Simulation summary

r2SCAN run on K2RbBiI6 [Fm-3m] finished: lattice parameter a = 12.96 Å, crystal density = 3.457 g cm⁻³, average distance from each atom to its closest neighbor = 3.401 Å
PBEsol run on vacancy-ordered double perovskite cesium tellurium chloride [Fm3̄m], under 1 GPa finished: lattice parameter a = 10.19 Å, crystal density = 3.800 g cm⁻³, average distance from each atom to its closest neighbor = 2.776 Å, minimum first-shell distance around Cl = 2.539 Å, distance from Cl to its farthest first-shell neighbor = 2.539 Å, change in cell volume = -6.901 %; vs lab value: Cs2TeCl6 (K2PtCl6 type (J1_1), Fm-3m) at ambient pressure: a = 10.47 Å; Cs2TeCl6 (cubic, Fm-3m) at ambient pressure: density = 3.51 g/cm³